DFT results

Q: What does r2SCAN+U give for CsFe2F7 [Cmcm]?
A: The largest atomic magnetic moment is 4.07 Bohr magnetons, the magnetisation μ_0M is 0.00 T and the min(E_non-FM) − E_FM is -95 meV per magnetic atom.